Calculated properties

tetragonal GeO2, molybdenum-on-germanium substitution (MoGe), charge +1, spin 1/2, about D2h symmetry, nucleus: Mo with 6 O at 1.92 to 1.94 Å, part of the defect and with the most spin / r2SCAN on HSE06 geometries (remark: transition-metal guests' couplings missed their lab check; the orbital term is left out, and may be large) / ⁹⁵Mo Fermi contact coupling: 51.1 MHz / anisotropic ⁹⁵Mo hyperfine constant b (A∥ = a + 2b): 30.9 MHz